Calculated properties

hcp Rh by r2SCAN => unscreened Drude plasma frequency ħω_p 8.50 eV, lowest of the three principal unscreened plasma energies 8.02 eV, lowest bulk plasmon energy 9.27 eV, Q_LSP (−ε′/ε″) at 633 nm 0.77, αs (opaque sample) 20 %, visible transmittance T_vis at a film thickness of 10 nm 10 % [measured: Rh (Fm-3m): plasma energy = 5.19 eV (from infrared Drude fit, optical)]
YLa₂O₃ (P-3m1) by r2SCAN => PDOS(EF) of lanthanum 5d orbitals per eV per atom of La 0.92, PDOS(EF) of lanthanum 4f orbitals per eV per atom of La 0.21, PDOS(EF) of yttrium 4d orbitals per eV per atom of Y 0.29, PDOS(EF) of oxygen 2p orbitals per eV per atom of O 0.070
RaNa₆O₄ (P4₂/nmc) by r2SCAN => O 2p PDOS per atom integrated over occupied states 5.4, oxygen 2p band centre (filled states only, valence band top at zero) -0.79 eV
orthorhombic MgLiN by r2SCAN => electron band mass 0.39 m_e
CsRbBeCl4 (P21/m) by r2SCAN+rVV10 shifted to the HSE06 gap => long-wavelength refractive index 1.64, optical dielectric constant 2.69, n(589 nm) 1.66, long-wavelength Δn 0.004, birefringence at 589 nm 0.004, Vd 55
GaRu₃V₂ (P4/mmm) by r2SCAN => shear modulus 117 GPa, Young modulus 303 GPa, Poisson's coefficient ν 0.30, density ρ 9.83 g/cm3, bulk modulus (K) 249 GPa, elastic anisotropy (universal index) 0.05
C₂₄H₂₆N₂O₂Si₂ (P-1) by r2SCAN+rVV10 => electron band mass 6.70 m_e
ZrCuSn (Pnma) by r2SCAN => shortest Cu–Sn bond length 2.55 angstrom, shortest Zr–Cu bond length 2.96 angstrom
Rh₅ZrSc₂B₂ (P4/mbm) by r2SCAN => average imaginary part of the interband relative permittivity (800–2500 nm) 35
C24H34CoN2O10 (P-1) by r2SCAN+rVV10 => valence-band separation Ev1 − Ev2 within the VBM spin channel 0.04 eV, energy separation between the spin-up and spin-down valence-band maxima 0.29 eV
Ba3Ru4Ga4 (I-43m) by r2SCAN => bulk elastic modulus 71 GPa
RhNi₅Ge₂ (Pbam) by r2SCAN => shortest Ni–Ge bond length 2.48 angstrom, closest Ni–Ni contact distance 2.49 angstrom, shortest Rh–Ge bond length 2.54 angstrom
HfCa₂S₄ (Pbam) by r2SCAN => E_above_hull 24 meV per atom, cohesive energy per atom 5.35 eV atom⁻¹, density ρ 4.05 g/cm3, SOC-corrected formation energy -2.160 eV atom⁻¹
AgYCaSe₂S (Cmcm) by r2SCAN => shear modulus 19.7 GPa, Young modulus 52.9 GPa, Poisson's coefficient ν 0.34, density ρ 5.04 g/cm3, bulk modulus (K) 54.8 GPa, elastic anisotropy (universal index) 3.8
EuAtCl (Pnma) by r2SCAN+rVV10 => cell volume per atom 31.2 Å^3/atom
C₂₀H₁₂Cl₂N₂Pd (P-1) by r2SCAN+rVV10 => electron band mass 2.40 m_e
Pt₂Ca₃Ba₂ (C2/m) by r2SCAN => cell volume per atom 34.2 Å^3/atom
PdAg₂F₆ (P4₂/mnm) by r2SCAN shifted to the HSE06 gap => long-wavelength refractive index 2.41, optical dielectric constant 5.81, n(589 nm) 3.76, long-wavelength Δn 0.237, birefringence at 589 nm 0.955, direct absorption onset at α = 1 μm⁻¹ 2.16 eV
AuTlBr₆ (P-1) by r2SCAN+rVV10 => cell volume per atom 31.8 Å^3/atom
ZnPt2O6 (P-31m) by r2SCAN => size of the spin moment per platinum atom with spin-orbit interaction included 0.22 μ_B, size of the spin moment per oxygen atom with spin-orbit interaction included 0.19 μ_B, total spin magnetic moment with spin-orbit coupling 1.77 μB per formula unit
BaRuOF4 (Pbcm) by r2SCAN => average Bader charge of Ba 1.76 e, average Bader charge of Ru 2.02 e, average Bader charge of O -0.92 e, average Bader charge of F -0.71 e
AlSb (P42/mnm) by r2SCAN+rVV10 => shortest Al–Sb bond length 2.65 angstrom
GaSr₂SbAs (P2₁/m) by HSE06 => calculated energy gap including spin-orbit interaction 0.00 eV
In2WO6 (P2/c) by r2SCAN shifted to the HSE06 gap => refractive index (589 nm, 25° from c) 2.15, RI at 589 nm (along b) 2.22, n (λ = 589 nm, E at 18° to a) 2.26
Pd₃RuLa₄ (Pmm2) by r2SCAN (remark: metallic, and in good metals electrons carry most of the heat) => ratio of bulk to shear moduli (K/G) 3.73, P-wave velocity VP 3.40 km s⁻¹, transverse wave speed cT 1.51 km s⁻¹, mean acoustic wave velocity 1.70 km s⁻¹, ΘD 174 K, minimal lattice thermal conductivity (k_min) 0.42 W/m·K
Y₃Si₆N₁₁ (P4bm) by r2SCAN => electron effective mass in the ab plane 3.0 m_e, electron effective mass along [001] 1.9 m_e
brucite MgO₂H₂ by r2SCAN+rVV10 => valence-band hole effective mass within the ab plane 3.6 m_e, hole effective mass along c 5.0 m_e
PuScK₂S₄ (P2/m) by HSE06 => calculated band gap Eg 2.25 eV
CdPd₃H (Pm-3m) by r2SCAN => shortest Pd–H bond length 2.02 angstrom, shortest Pd–Cd bond length 2.85 angstrom
Ce₂LaRb₃Se₆ (C2/m) by r2SCAN+rVV10 => formation energy -2.04 eV atom⁻¹
In₃Pd₂Ti₂Sc (Amm2) by r2SCAN => single-crystal elastic constant C11 144 GPa, single-crystal elastic constant C12 74.7 GPa, single-crystal elastic constant C13 79.4 GPa, single-crystal elastic constant C22 181 GPa, single-crystal elastic constant C23 85.9 GPa, single-crystal elastic constant C33 172 GPa
TaMn₂Sr₃O₉ (P-3m1) by r2SCAN with spin–orbit coupling => magnetocrystalline anisotropy constant 1.10 MJ/m³, magnetic anisotropy energy (MAE) 0.62 meV per magnetic atom